Calculated properties

CeCo3B2 in P6/mmm, (10-11) surface, ending in Co over B
functional: r2SCAN
work function Φ: 3.95 eV

Ba<sub>3</sub>Ag<sub>4</sub>Bi<sub>4</sub> (011) surface in Immm, outermost layer Ba, subsurface Ag and Bi
functional: r2SCAN+rVV10
work function Φ: 3.55 eV

γ2-Mn<sub>5</sub>Al<sub>8</sub> (02-21) surface, outermost layer Mn, subsurface 2 Al (out of 3 Al) and 2 Al
functional: r2SCAN
work function Φ: 4.34 eV

Hf<sub>4</sub>CoP (001) surface in P4/mcc, outermost layer half a plane of CoP, subsurface 4 Hf
functional: r2SCAN
work function Φ: 3.98 eV

Ti5Mn3 in P4/mmm, (101) surface, ending in Ti over Ti, Ti, Ti and Ti
functional: r2SCAN
work function Φ: 3.58 eV

corundum-type dititanium trioxide (10-11) surface in R-3c, outermost layer O, subsurface Ti, O and Ti
functional: r2SCAN
work function Φ: 3.51 eV
measured: Ti2O3 (R-3c): work function = 3.9 eV (single crystal, (10-12) face, UHV cleaved)

HfTiCu<sub>2</sub>Si<sub>4</sub> (001) surface in P4mm, outermost layer 2 Cu, subsurface Si and Hf
functional: r2SCAN
work function Φ: 4.82 eV

La<sub>4</sub>PtAu<sub>3</sub> (011) surface in Pmm2, outermost layer Au, subsurface Au and La
functional: r2SCAN
work function Φ: 3.74 eV

ZrFe<sub>4</sub>Si<sub>2</sub> (010) surface in Pnnm, outermost layer half a plane of Zr, subsurface Fe
functional: r2SCAN
work function Φ: 3.82 eV

Ta<sub>3</sub>Cr<sub>3</sub>C (100) surface in Fd-3m, outermost layer 2 Cr, subsurface Ta
functional: r2SCAN
work function Φ: 4.34 eV

Fe5B3 in I4/mcm, (101) surface, ending in Fe over B and Fe
functional: r2SCAN
work function Φ: 4.41 eV

SmCuSi (0001) surface in P6<sub>3</sub>/mmc, outermost layer half a plane of Sm, subsurface CuSi
functional: r2SCAN
work function Φ: 1.93 eV